DFT results

Task: estimate the DFT-HSE06 result for Ti$_{i}$ diffusion in gallium monophosphide (path: the lowest for long-range travel, charge +1) (remark: a doubtful electronic state; not checked against measurements).
Answer: lowest principal value of the elastic dipole difference, saddle point minus orientation-averaged ground state (positive = expansive) 1.1 eV, second-largest eigenvalue of the migration dipole tensor P$_{sad}$ − ⟨P$_{gs}$⟩, ground state averaged over its orientations, positive sign for dilation 6.1 eV and ΔP$_{max}$, largest principal elastic dipole of the transition state after subtracting the orientation-averaged ground-state dipole (positive for dilatation of the crystal) 9.2 eV

Task: estimate the DFT-PBEsol result for Au$_{i}$ diffusion in sinoite (disilicon dinitride oxide) (path: the lowest for long-range travel along one line, charge +1) (remark: not checked against measurements).
Answer: lowest principal value of the elastic dipole difference, saddle point minus orientation-averaged ground state (positive = expansive) 1.1 eV, second-largest eigenvalue of the migration dipole tensor P$_{sad}$ − ⟨P$_{gs}$⟩, ground state averaged over its orientations, positive sign for dilation 3.7 eV and ΔP$_{max}$, largest principal elastic dipole of the transition state after subtracting the orientation-averaged ground-state dipole (positive for dilatation of the crystal) 8.7 eV

Task: estimate the DFT-r2SCAN result for Br$_{i}$ diffusion in theta-aluminum(III) oxide (path: the lowest for long-range travel along one line, charge +1) (remark: not checked against measurements).
Answer: lowest principal value of the elastic dipole difference, saddle point minus orientation-averaged ground state (positive = expansive) -10.4 eV, second-largest eigenvalue of the migration dipole tensor P$_{sad}$ − ⟨P$_{gs}$⟩, ground state averaged over its orientations, positive sign for dilation 4.8 eV and ΔP$_{max}$, largest principal elastic dipole of the transition state after subtracting the orientation-averaged ground-state dipole (positive for dilatation of the crystal) 10.5 eV

Task: estimate the DFT-HSE06 result for diffusion of the Sc$_{In}$-v$_{In}$ complex in bixbyite diindium trioxide (Ia$\bar{3}$) (path: the lowest for long-range travel, charge -3) (remark: a rival form or path lies close; not checked against measurements).
Answer: lowest principal value of the elastic dipole difference, saddle point minus orientation-averaged ground state (positive = expansive) -3.0 eV, second-largest eigenvalue of the migration dipole tensor P$_{sad}$ − ⟨P$_{gs}$⟩, ground state averaged over its orientations, positive sign for dilation 1.8 eV and ΔP$_{max}$, largest principal elastic dipole of the transition state after subtracting the orientation-averaged ground-state dipole (positive for dilatation of the crystal) 10.1 eV

Task: estimate the DFT-r2SCAN result for diffusion of the Sn$_{Al}$-v$_{Al}$ complex in aluminium arsenide (path: the lowest for long-range travel, charge -2) (remark: a rival form or path lies close; not checked against measurements).
Answer: lowest principal value of the elastic dipole difference, saddle point minus orientation-averaged ground state (positive = expansive) -5.4 eV, second-largest eigenvalue of the migration dipole tensor P$_{sad}$ − ⟨P$_{gs}$⟩, ground state averaged over its orientations, positive sign for dilation -1.4 eV and ΔP$_{max}$, largest principal elastic dipole of the transition state after subtracting the orientation-averaged ground-state dipole (positive for dilatation of the crystal) 4.2 eV

Q: What does DFT-PBEsol give for Mn$_{i}$ diffusion in cubic boron monoarsenide (path: the lowest for long-range travel, charge 0) (remark: not checked against measurements)?
A: The lowest principal value of the elastic dipole difference, saddle point minus orientation-averaged ground state (positive = expansive) is -1.5 eV, the second-largest eigenvalue of the migration dipole tensor P$_{sad}$ − ⟨P$_{gs}$⟩, ground state averaged over its orientations, positive sign for dilation is 5.2 eV and the ΔP$_{max}$, largest principal elastic dipole of the transition state after subtracting the orientation-averaged ground-state dipole (positive for dilatation of the crystal) is 10.8 eV.

Task: estimate the DFT-r2SCAN result for Be$_{i}$ diffusion in rhombohedral lanthanum aluminium oxide (R$\bar{3}$c) (path: the lowest for long-range travel, charge +2) (remark: rough, as the host's stress is far from linear; a rival form or path lies close; not checked against measurements).
Answer: lowest principal value of the elastic dipole difference, saddle point minus orientation-averaged ground state (positive = expansive) -11.9 eV, second-largest eigenvalue of the migration dipole tensor P$_{sad}$ − ⟨P$_{gs}$⟩, ground state averaged over its orientations, positive sign for dilation -0.9 eV and ΔP$_{max}$, largest principal elastic dipole of the transition state after subtracting the orientation-averaged ground-state dipole (positive for dilatation of the crystal) 20.4 eV

Q: What does DFT-PBEsol give for N migration by the interstitial mechanism in cubic Sc2O3 (Ia-3) (path: the lowest for long-range travel, charge +3) (remark: a rival form or path lies close; not checked against measurements)?
A: The lowest principal value of the elastic dipole difference, saddle point minus orientation-averaged ground state (positive = expansive) is -7.2 eV, the second-largest eigenvalue of the migration dipole tensor P$_{sad}$ − ⟨P$_{gs}$⟩, ground state averaged over its orientations, positive sign for dilation is -4.3 eV and the ΔP$_{max}$, largest principal elastic dipole of the transition state after subtracting the orientation-averaged ground-state dipole (positive for dilatation of the crystal) is 1.9 eV.